First-principles data

- beryllium sulphide (BeS) [P-3m1]: GLLB-SC mean electron mass 0.54 m_e
- LaNa2BiS4 [P-1]: r²SCAN mean electron mass 0.94 m_e